First-principles data

At the DFT-r2SCAN level, the (110) surface of PrRe4B4 (P42/n) shows a work function of 3.0 eV.
According to DFT-r2SCAN, InZrSe3 (R-3, rhombohedral) has a calculated least direct gap of 0.99 eV.
According to r2SCAN+rVV10, TiNb2 (Fmmm, orthorhombic) has an energy of formation of 0.0 eV per atom.
According to r2SCAN+rVV10, Cs4ZnBeSn2Te8 (P42/nnm, tetragonal) has a lattice thermal conductivity in its best direction at 300 K by the Boltzmann equation in r2SCAN of 1.61 W/(m K).